Y$_3$In$_3$HfSe$_8$ (space group R-3m) was studied in r2SCAN+rVV10, where its elastic stiffness C11 equals 79.6 GPa, its elastic stiffness C12 equals 19.2 GPa, its elastic stiffness C13 equals 19.2 GPa, its elastic stiffness C33 equals 62.3 GPa, its elastic stiffness C44 equals 23.1 GPa and its elastic stiffness C14 equals -8.2 GPa. Within r²SCAN, La$_5$CoSn (space group P4/mmm) is found to have an elastic stiffness C11 of 61.2 GPa, an elastic stiffness C12 of 38.5 GPa, an elastic stiffness C13 of 24.4 GPa, an elastic stiffness C33 of 67.7 GPa, an elastic stiffness C44 of -0.2 GPa and an elastic stiffness C66 of 36.4 GPa. La$_8$Sn$_5$As (space group I-4) was studied in r²SCAN, where its elastic stiffness C16 equals -3.3 GPa. SrCaCuGe2Si (space group Fmmm) was studied in r²SCAN, where its elastic stiffness C11 equals 173 GPa, its elastic stiffness C12 equals 18.9 GPa, its elastic stiffness C13 equals 41.9 GPa, its elastic stiffness C22 equals 101 GPa, its elastic stiffness C23 equals 19.5 GPa and its elastic stiffness C33 equals 163 GPa. Within r2SCAN+U, Sr$_3$ZnCoO$_6$ (space group C2/c) is found to have an elastic stiffness C11 of 207 GPa, an elastic stiffness C12 of 66.7 GPa, an elastic stiffness C13 of 116 GPa, an elastic stiffness C22 of 222 GPa, an elastic stiffness C23 of 80.6 GPa and an elastic stiffness C33 of 177 GPa. Sc$_3$NS$_2$ (space group P-3m1) was studied in r²SCAN, where its elastic stiffness C11 equals 240 GPa, its elastic stiffness C12 equals 70.0 GPa, its elastic stiffness C13 equals 82.0 GPa, its elastic stiffness C33 equals 219 GPa, its elastic stiffness C44 equals 103 GPa and its elastic stiffness C14 equals 17.9 GPa. Within r2SCAN+rVV10, C26H38N6S2 (space group P-1) is found to have an elastic stiffness C44 of 6.9 GPa, an elastic stiffness C55 of 9.0 GPa, an elastic stiffness C66 of 8.1 GPa, an elastic stiffness C14 of 0.2 GPa, an elastic stiffness C15 of -1.9 GPa and an elastic stiffness C16 of 4.4 GPa. Nb3MnFe8 (space group R3m) was studied in r²SCAN, where its elastic stiffness C11 equals 305 GPa, its elastic stiffness C12 equals 111 GPa, its elastic stiffness C13 equals 98.1 GPa, its elastic stiffness C33 equals 313 GPa, its elastic stiffness C44 equals 96.1 GPa and its elastic stiffness C14 equals -13.4 GPa. Within r²SCAN, lautite (CuAsS) (space group Pnma) is found to have an elastic stiffness C44 of 43.9 GPa, an elastic stiffness C55 of 51.2 GPa and an elastic stiffness C66 of 20.1 GPa. Hf$_3$GeN (space group Cmcm) was studied in r²SCAN, where its elastic stiffness C11 equals 281 GPa, its elastic stiffness C12 equals 137 GPa, its elastic stiffness C13 equals 123 GPa, its elastic stiffness C22 equals 253 GPa, its elastic stiffness C23 equals 117 GPa and its elastic stiffness C33 equals 351 GPa. Zr$_2$MnCoIr$_2$Al$_2$ (space group P-4m2) was studied in r²SCAN, where its elastic stiffness C11 equals 281 GPa, its elastic stiffness C12 equals 87.3 GPa, its elastic stiffness C13 equals 143 GPa, its elastic stiffness C33 equals 216 GPa, its elastic stiffness C44 equals 101 GPa and its elastic stiffness C66 equals 51.5 GPa. C8H7O2RbTe (space group P21/c) was studied in r2SCAN+rVV10, where its elastic stiffness C11 equals 17.8 GPa, its elastic stiffness C12 equals 10.5 GPa, its elastic stiffness C13 equals 10.9 GPa, its elastic stiffness C22 equals 24.8 GPa, its elastic stiffness C23 equals 7.5 GPa and its elastic stiffness C33 equals 21.0 GPa. AuSn (space group Fddd) was studied in r²SCAN (remark: elastically unstable), where its elastic stiffness C11 equals 108 GPa, its elastic stiffness C12 equals 74.5 GPa, its elastic stiffness C13 equals 53.8 GPa, its elastic stiffness C22 equals 126 GPa, its elastic stiffness C23 equals 51.7 GPa and its elastic stiffness C33 equals 127 GPa. Within r2SCAN+rVV10, La$_4$SiTe$_2$Se (space group P2/m) is found to have an elastic stiffness C44 of 52.7 GPa, an elastic stiffness C55 of 51.8 GPa, an elastic stiffness C66 of 36.9 GPa, an elastic stiffness C15 of -22.5 GPa, an elastic stiffness C25 of 22.5 GPa and an elastic stiffness C35 of 0.2 GPa. C$_{10}$H$_{18}$N$_2$NiO$_8$ (space group P2$_1$/c) was studied in r2SCAN+rVV10, where its elastic stiffness C46 equals 0.6 GPa. manganese tellurite (MnTeO$_3$) (space group Pnma) was studied in r2SCAN+U, where its elastic stiffness C44 equals 66.3 GPa, its elastic stiffness C55 equals 38.0 GPa and its elastic stiffness C66 equals 45.3 GPa. Within r2SCAN+U, Ni$_3$Cr$_2$Sb(PO$_4$)$_6$ (space group R3) is found to have an elastic stiffness C11 of 220 GPa, an elastic stiffness C12 of 123 GPa, an elastic stiffness C13 of 95.6 GPa, an elastic stiffness C33 of 199 GPa, an elastic stiffness C44 of 50.4 GPa and an elastic stiffness C14 of 6.6 GPa. SrMgNiZn$_2$ (space group Imm2) was studied in r²SCAN, where its elastic stiffness C44 equals 29.4 GPa, its elastic stiffness C55 equals 23.2 GPa and its elastic stiffness C66 equals 22.0 GPa. Within r²SCAN, DyIrIn (space group P-62m) is found to have an elastic stiffness C11 of 172 GPa, an elastic stiffness C12 of 104 GPa, an elastic stiffness C13 of 100 GPa, an elastic stiffness C33 of 147 GPa and an elastic stiffness C44 of 49.1 GPa. Within r²SCAN, Ca2PbSi3O9 (space group P-1) is found to have an elastic stiffness C44 of 27.1 GPa, an elastic stiffness C55 of 33.6 GPa, an elastic stiffness C66 of 49.4 GPa, an elastic stiffness C14 of -4.6 GPa, an elastic stiffness C15 of -7.9 GPa and an elastic stiffness C16 of -11.9 GPa. Within r²SCAN, Mg$_2$Ir$_2$Sn (space group Immm) is found to have an elastic stiffness C11 of 260 GPa, an elastic stiffness C12 of 128 GPa, an elastic stiffness C13 of 78.5 GPa, an elastic stiffness C22 of 318 GPa, an elastic stiffness C23 of 57.3 GPa and an elastic stiffness C33 of 114 GPa. Within r2SCAN+U, MnBO$_3$ (space group R-3) is found to have an elastic stiffness C11 of 357 GPa, an elastic stiffness C12 of 122 GPa, an elastic stiffness C13 of 92.4 GPa, an elastic stiffness C33 of 201 GPa, an elastic stiffness C44 of 59.6 GPa and an elastic stiffness C14 of 18.0 GPa. Within r²SCAN, CuGeSiP$_3$ (space group Cm) is found to have an elastic stiffness C44 of 68.3 GPa, an elastic stiffness C55 of 67.0 GPa, an elastic stiffness C66 of 46.8 GPa, an elastic stiffness C15 of -2.3 GPa, an elastic stiffness C25 of -14.9 GPa and an elastic stiffness C35 of 21.2 GPa. Hg(IO3)2 (space group P21) was studied in r2SCAN+rVV10, where its elastic stiffness C44 equals 22.6 GPa, its elastic stiffness C55 equals 17.0 GPa, its elastic stiffness C66 equals 27.0 GPa, its elastic stiffness C15 equals 2.7 GPa, its elastic stiffness C25 equals -1.9 GPa and its elastic stiffness C35 equals -5.6 GPa. Within r²SCAN, PrEr3S6 (space group P21/m) is found to have an elastic stiffness C46 of -0.6 GPa. C$_{20}$H$_{28}$MgNa$_2$O$_{26}$ (space group C2/m) was studied in r2SCAN+rVV10, where its elastic stiffness C46 equals 4.8 GPa. Al2Si2O7 (space group C2/c) was studied in r²SCAN, where its elastic stiffness C11 equals 173 GPa, its elastic stiffness C12 equals 83.2 GPa, its elastic stiffness C13 equals 91.1 GPa, its elastic stiffness C22 equals 320 GPa, its elastic stiffness C23 equals 118 GPa and its elastic stiffness C33 equals 310 GPa. TaZn (space group P4/mmm) was studied in r²SCAN, where its elastic stiffness C11 equals 185 GPa, its elastic stiffness C12 equals 155 GPa, its elastic stiffness C13 equals 128 GPa, its elastic stiffness C33 equals 227 GPa, its elastic stiffness C44 equals 88.0 GPa and its elastic stiffness C66 equals 100 GPa. Within r²SCAN, Y$_4$Ni$_3$Cu (space group Pmm2) is found to have an elastic stiffness C44 of 34.3 GPa, an elastic stiffness C55 of 26.8 GPa and an elastic stiffness C66 of 24.4 GPa. Within r²SCAN, Sr2Ag7Ga (space group P-4m2) is found to have an elastic stiffness C11 of 63.5 GPa, an elastic stiffness C12 of 47.4 GPa, an elastic stiffness C13 of 58.6 GPa, an elastic stiffness C33 of 82.4 GPa and an elastic stiffness C66 of 12.9 GPa. Within r²SCAN, LaNiIrSn$_2$ (space group P4/nmm) is found to have an elastic stiffness C11 of 193 GPa, an elastic stiffness C12 of 72.0 GPa, an elastic stiffness C13 of 89.2 GPa, an elastic stiffness C33 of 173 GPa, an elastic stiffness C44 of 55.3 GPa and an elastic stiffness C66 of 58.3 GPa. Within r²SCAN, Mo$_5$Mn$_5$Si$_6$ (space group Amm2) is found to have an elastic stiffness C11 of 384 GPa, an elastic stiffness C12 of 76.4 GPa, an elastic stiffness C13 of 80.3 GPa, an elastic stiffness C22 of 335 GPa, an elastic stiffness C23 of 126 GPa and an elastic stiffness C33 of 402 GPa.